First-principles data

1,3-dimethylimidazol-2-ylidene adsorbed on bare Ru(0001) surface (1.01 nm² supercell, gas pressure 10 Pa) was studied in transition-state theory on r2SCAN+rVV10, where its log10 of the equilibrium fractional coverage by the intact molecule, ignoring reactions (250 °C) equals 0.0.